Simulation summary

Q: What does HSE06 on r2SCAN geometries give for an O atom (bonded to 1 In, 1 Ga and 1 Zn; 3.48 Å from the defect) at interstitial H (charge -1; as a hydroxyl; nearest metals Zn at 2.4 Å, In at 2.6 Å, In at 2.6 Å, In at 2.9 Å and Zn at 3.2 Å) in amorphous InGaZnO4 with a low mass density of 4.75 g cm⁻³ (remark: such values missed their lab check; a learned potential made the glass; it may ionize in a larger cell; metals trap two of the electrons, and in HSE06 such forms are almost never as stable as charge +1)?
A: The ¹⁷O C_Q is 6.26 MHz.